Computed values

Calculations on the ligand transfer F* + SiCl4 → Cl* + SiFCl3, which hands Cl to a top Al atom (originally bonded to 6 F; already with 2 Cl in place of as many F) on α-AlF3(01-12) at the hexacoordinated surface site (1.92 nm² cell) with r²SCAN+rVV10 (remark: this method missed its lab check on barriers; other bonds change too; the ligand ends on another atom; the products lie above the transition state; the saddle covers only part of the step) yield an overall barrier including desorption (largest rise from any state to a later one) of 1.30 eV.

With r²SCAN+rVV10 on rescaled rev-vdW-DF2 geometries, we obtain for outward diffusion of H at the ferromagnetic Ni(111) surface (2.1 H atoms/nm², from its most stable site 2.15 to 4.3 Å deep to that up to 2.15 Å deep) an overall activation energy (no ZPE) of 0.52 eV.

With RPBE//r²SCAN+rVV10, we obtain for the reaction O-SiMe3* + Sn(NMe2)4 → O-Sn(NMe2)3* + SiMe3(NMe2) (inhibitor's displacement; following O-H* + SiMe3(NMe2) → O-SiMe3* + HNMe2; the grafted Si is bonded to one O of the surface) on α-cristobalite SiO2(101) with 4.9 single silanols per nm² (1.63 nm² cell) (remark: not checked against measurements; a lower path may exist; includes a rearrangement after desorption) an overall energy barrier including desorption (largest rise from any state to a later one) of 3.46 eV.

Calculations on inward migration of atomic nitrogen at the (110) surface of tungsten (1.8 N atoms/nm², from its most stable site up to 2.15 Å deep to that 2.15 to 4.3 Å deep) with rev-vdW-DF2 yield an overall activation energy (no ZPE) of 1.70 eV, a zero-point energy (ZPE) contribution to the activation barrier of -0.01 eV and a pre-exponential factor at 300 °C of 5.6e+12 s⁻¹.

Calculations on inward transport of atomic carbon at the silicon-terminated (112) facet of WSi2 in its tetragonal form (1.2 C atoms/nm², from its most stable site on the surface to that up to 2.15 Å deep) with RPBE on rescaled rev-vdW-DF2 geometries (remark: not checked against measurements; a lower route may have been missed) yield an overall activation energy (no ZPE) of 1.27 eV.

Calculations on the ligand transfer F* + Ga(CH3)3 → CH3* + GaF(CH3)2, which hands CH3 to a top Ga atom (originally bonded to 3 F and 2 O) on fluorinated β-phase Ga2O3(010) with 11.6 F per square nanometre (1.37 nm² cell) with r²SCAN+rVV10 (remark: this method missed its lab check on barriers; no saddle was found; the barrier from the intact adsorbed state is unknown; the product has a lower form; the surface is metastable, as it has a lower form) yield an overall barrier including desorption (largest rise from any state to a later one) of 2.93 eV.

With RPBE on rescaled rev-vdW-DF2 geometries, we obtain for inward migration of H at the CoSi2(111) surface with Si termination (the most weakly bound atom of an adsorbed layer of 10.1 H atoms/nm² (5 per cell), with the others left on the surface, from its most stable site on the surface to that up to 2.58 Å deep) (remark: not checked against measurements; the thin clean slab is slightly more stable with its upper planes slid; the saddle leads to a state with another adatom moved) an overall activation energy (no ZPE) of 1.75 eV.

With r²SCAN+rVV10, we obtain for the etch step *RuCl2 + *Cl → RuCl3(g) (the Ru is an adatom, and takes Cl from the terrace) on Ru(0001) + 4.0 Cl nm⁻² (terrace) (1.01 nm² cell) (remark: not checked against measurements; other bonds change too; the open-shell product is less sure) an overall barrier including desorption (largest rise from any state to a later one) of 5.99 eV.